Simulation summary

| crystal | symmetry | theory | remark | energy of mixing ΔE$_{mix}$ (reference states: CoPd$_{2}$Ni and PtPd$_{2}$Ni, both in space group R3m) [meV/atom] |
|---|---|---|---|---|
| Co1 Ni2 Pd4 Pt1 | R3m | LDA | doubtful: it includes the strain energy of another functional's geometry | 2.214 |